1. wurtzite Al0.75Sc0.25N with Si on 6.25% of the cation sites and compensating vacancies on 2.08% of the cation sites, (0001) film at -3% biaxial strain, one quasi-random Al32Sc12Si3N48 cell, single domain: PBEsol (remark: the same calculation in r2SCAN+rVV10 missed its lab check) d33,f (clamped film, out-of-plane) 5.09 pm/V
2. wurtzite AlN co-doped with Mg (16.7% of cation sites) and Si (16.7% of cation sites), (0001)-oriented film at -3% biaxial strain, single Al32Mg8Si8N48 special quasirandom structure, monodomain: r²SCAN (remark: the same calculation in r2SCAN+rVV10 missed its lab check) d33,f (clamped film, out-of-plane) 2.07 pm/V
3. polar orthorhombic (Pca21) HfO2 with Ca on 6.25% of the cation sites and compensating vacancies on 3.12% of the O sites, biaxially strained (+2%) (111) film, one Hf30Ca2O62 special quasi-random supercell, monodomain state, direction 1 the long axis and direction 3 the polar axis, with P measured from fluorite: LDA (remark: not checked against measurements) d33,f (clamped film, out-of-plane) 6.01 pm/V
4. wurtzite Al0.75Sc0.25N with 8.33% La on the cation sublattice, (0001)-oriented film at +1% biaxial strain, single Al32Sc12La4N48 special quasirandom structure, monodomain: PBEsol (remark: the same calculation in r2SCAN+rVV10 missed its lab check) d33,f (clamped film, out-of-plane) 13.82 pm/V
5. Hf0.5Zr0.5O2:Si (Pca2₁, Si on 6.25% of cation sites), biaxially strained (-2%) (111) film, one Hf15Zr15Si2O64 special quasi-random supercell, monodomain state, direction 1 the long axis and direction 3 the polar axis, with P measured from fluorite: LDA (remark: not checked against measurements) d33,f (clamped film, out-of-plane) -8.46 pm/V
6. wurtzite GaN with 16.7% Lu on the cation sublattice, (0001)-oriented film at +2% biaxial strain, single Ga40Lu8N48 special quasirandom structure, monodomain: PBEsol (remark: the same calculation in r2SCAN+rVV10 missed its lab check) d33,f (clamped film, out-of-plane) 6.87 pm/V
7. wurtzite AlN with 8.33% Lu on the cation sublattice, (0001)-oriented film at +1% biaxial strain, single Al44Lu4N48 special quasirandom structure, monodomain: r2SCAN+rVV10 (remark: this method missed its lab check) d33,f (clamped film, out-of-plane) 6.30 pm/V
8. polar o-phase of ZrO2 (Pca2₁), (101) thin film under -3% epitaxial strain, equal biaxial, single-domain, Cartesian 1 along the longest lattice vector, 3 along +P with fluorite as the zero of polarization: PBEsol (remark: not checked against measurements) d33,f (clamped film, out-of-plane) -7.69 pm/V
9. polar orthorhombic (Pca21) ZrO2 with Sc on 6.25% of the cation sites and compensating vacancies on 1.56% of the O sites, biaxially strained (-2%) (001) film, one Zr30Sc2O63 special quasi-random supercell, monodomain state, direction 1 the long axis and direction 3 the polar axis, with P measured from fluorite: r²SCAN (remark: not checked against measurements; functionals disagree widely) d33,f (clamped film, out-of-plane) -1.32 pm/V
10. polar orthorhombic (Pca21) ZrO2 with Al on 6.25% of the cation sites and compensating vacancies on 1.56% of the O sites, (001) film at -2% biaxial strain, one quasi-random Zr30Al2O63 cell, single domain, axis 1 the long one and 3 along the polarization as counted from fluorite: PBEsol (remark: not checked against measurements; functionals disagree widely) d33,f (clamped film, out-of-plane) -1.31 pm/V
11. wurtzite GaN with In on 16.7% of the cation sites, (0001) film at +1% biaxial strain, one quasi-random Ga40In8N48 cell, single domain: r2SCAN+rVV10 (remark: this method missed its lab check) d33,f (clamped film, out-of-plane) 2.98 pm/V
12. wurtzite GaN with 33.3% Lu on the cation sublattice, (0001)-oriented film at +3% biaxial strain, single Ga32Lu16N48 special quasirandom structure, monodomain: r2SCAN+rVV10 (remark: this method missed its lab check) d33,f (clamped film, out-of-plane) 13.27 pm/V
13. polar orthorhombic (Pca21) HfO2 with Gd on 6.25% of the cation sites and compensating vacancies on 1.56% of the O sites, biaxially strained (0%) (111) film, one Hf30Gd2O63 special quasi-random supercell, monodomain state, direction 1 the long axis and direction 3 the polar axis, with P measured from fluorite: LDA (remark: not checked against measurements) d33,f (clamped film, out-of-plane) -1.60 pm/V
14. wurtzite GaN with 33.3% Gd on the cation sublattice, (0001)-oriented film at -2% biaxial strain, single Ga32Gd16N48 special quasirandom structure, monodomain: PBEsol (remark: the same calculation in r2SCAN+rVV10 missed its lab check) d33,f (clamped film, out-of-plane) 4.24 pm/V
15. wurtzite GaN co-doped with Zn (16.7% of cation sites) and Ti (16.7% of cation sites), (0001)-oriented film at 0% biaxial strain, single Ga32Zn8Ti8N48 special quasirandom structure, monodomain: LDA (remark: the same calculation in r2SCAN+rVV10 missed its lab check) d33,f (clamped film, out-of-plane) 3.23 pm/V
16. wz-ZnO, single-domain (0001) epitaxial film, -2% in-plane biaxial strain: r2SCAN+rVV10 (remark: not checked against measurements; may be wrong, to judge by measurements) d33,f (clamped film, out-of-plane) 4.12 pm/V
17. polar orthorhombic (Pca21) Hf0.5Zr0.5O2 with Sc on 6.25% of the cation sites and compensating vacancies on 1.56% of the O sites, biaxially strained (-2%) (111) film, one Hf15Zr15Sc2O63 special quasi-random supercell, monodomain state, direction 1 the long axis and direction 3 the polar axis, with P measured from fluorite: r²SCAN (remark: not checked against measurements) d33,f (clamped film, out-of-plane) -2.83 pm/V
18. wurtzite GaN co-doped with Mg (8.33% of cation sites) and Zr (8.33% of cation sites), (0001)-oriented film at -2% biaxial strain, single Ga40Mg4Zr4N48 special quasirandom structure, monodomain: r2SCAN+rVV10 (remark: this method missed its lab check) d33,f (clamped film, out-of-plane) 2.55 pm/V
19. polar orthorhombic (Pca21) HfO2 with Ce on 12.5% of the cation sites, (001) film at 0% biaxial strain, one quasi-random Hf28Ce4O64 cell, single domain, axis 1 the long one and 3 along the polarization as counted from fluorite: r2SCAN+rVV10 (remark: not checked against measurements) d33,f (clamped film, out-of-plane) -4.04 pm/V
20. polar orthorhombic (Pca21) Hf0.5Zr0.5O2 with W on 12.5% of the cation sites and compensating vacancies on 6.25% of the cation sites, stress-free, one quasi-random Zr14Hf12W4O64 cell, single domain, axis 1 the long one and 3 along the polarization as counted from fluorite: r²SCAN (remark: not checked against measurements; the polar phase is strongly distorted; functionals disagree widely) film piezoelectric modulus d33,f under substrate clamping, along c -4.25 pm/V
21. polar orthorhombic (Pca21) ZrO2 with Ce on 12.5% of the cation sites, (001) film at 0% biaxial strain, one quasi-random Zr28Ce4O64 cell, single domain, axis 1 the long one and 3 along the polarization as counted from fluorite: LDA (remark: not checked against measurements) d33,f (clamped film, out-of-plane) -5.02 pm/V
22. polar orthorhombic (Pca21) Hf0.5Zr0.5O2 with Gd on 12.5% of the cation sites and compensating vacancies on 3.12% of the O sites, biaxially strained (-2%) (111) film, one Hf14Zr14Gd4O62 special quasi-random supercell, monodomain state, direction 1 the long axis and direction 3 the polar axis, with P measured from fluorite: PBEsol (remark: not checked against measurements) d33,f (clamped film, out-of-plane) -2.67 pm/V
23. wurtzite GaN with 16.7% Sc on the cation sublattice, (0001)-oriented film at +3% biaxial strain, single Ga40Sc8N48 special quasirandom structure, monodomain: PBEsol (remark: the same calculation in r2SCAN+rVV10 missed its lab check) d33,f (clamped film, out-of-plane) 8.04 pm/V
24. polar orthorhombic (Pca21) HfO2 with Al on 12.5% of the cation sites, Si on 6.25% of the cation sites and compensating vacancies on 3.12% of the O sites, stress-free, one quasi-random Hf26Al4Si2O62 cell, single domain, axis 1 the long one and 3 along the polarization as counted from fluorite: PBEsol (remark: not checked against measurements) film piezoelectric modulus d33,f under substrate clamping, along c -4.55 pm/V
25. wurtzite AlN with Mg on 16.7% of the cation sites and Zr on 16.7% of the cation sites, (0001) film at -2% biaxial strain, one quasi-random Al32Mg8Zr8N48 cell, single domain: LDA (remark: the same calculation in r2SCAN+rVV10 missed its lab check) d33,f (clamped film, out-of-plane) 7.35 pm/V
26. wurtzite AlN co-doped with Zn (16.7% of cation sites) and Zr (16.7% of cation sites), (0001)-oriented film at +2% biaxial strain, single Al32Zn8Zr8N48 special quasirandom structure, monodomain: r2SCAN+rVV10 (remark: this method missed its lab check) d33,f (clamped film, out-of-plane) 11.85 pm/V
27. polar orthorhombic (Pca21) HfO2 with Nd on 6.25% of the cation sites and compensating vacancies on 1.56% of the O sites, biaxially strained (-2%) (001) film, one Hf30Nd2O63 special quasi-random supercell, monodomain state, direction 1 the long axis and direction 3 the polar axis, with P measured from fluorite: LDA (remark: not checked against measurements) d33,f (clamped film, out-of-plane) -2.90 pm/V
28. polar orthorhombic (Pca21) HfO2 with Sc on 6.25% of the cation sites and compensating vacancies on 1.56% of the O sites, biaxially strained (-3%) (001) film, one Hf30Sc2O63 special quasi-random supercell, monodomain state, direction 1 the long axis and direction 3 the polar axis, with P measured from fluorite: LDA (remark: not checked against measurements) d33,f (clamped film, out-of-plane) -1.09 pm/V
29. wurtzite Al0.67Sc0.33N with 16.7% Y on the cation sublattice, (0001)-oriented film at -1% biaxial strain, single Al24Sc16Y8N48 special quasirandom structure, monodomain: r2SCAN+rVV10 (remark: this method missed its lab check) d33,f (clamped film, out-of-plane) 14.39 pm/V
30. wurtzite GaN with 8.33% In on the cation sublattice, (0001)-oriented film at +3% biaxial strain, single Ga44In4N48 special quasirandom structure, monodomain: PBEsol (remark: the same calculation in r2SCAN+rVV10 missed its lab check) d33,f (clamped film, out-of-plane) 3.82 pm/V
31. wurtzite GaN with 8.33% Y on the cation sublattice, (0001)-oriented film at 0% biaxial strain, single Ga44Y4N48 special quasirandom structure, monodomain: LDA (remark: the same calculation in r2SCAN+rVV10 missed its lab check) d33,f (clamped film, out-of-plane) 3.52 pm/V
32. wurtzite AlN with 4.17% B on the cation sublattice, (0001)-oriented film at -2% biaxial strain, single Al46B2N48 special quasirandom structure, monodomain: LDA (remark: the same calculation in r2SCAN+rVV10 missed its lab check) d33,f (clamped film, out-of-plane) 2.83 pm/V